Calculated properties

wurtzite AlN (P63mc), C on N's site next to Sc on Al's site, charge 0, spin 1/2, about C3v symmetry, nucleus: Al with 4 N at 1.88 to 1.89 Å, 4.24 Å from the atom with the most spin, mean of 6 alike by r2SCAN on HSE06 geometries (remark: the isotropic part lacks core polarization) → ²⁷Al isotropic hyperfine coupling constant 0.70 MHz, axial part b of the aluminum-27 hyperfine interaction (A∥ = A_iso + 2b) 0.51 MHz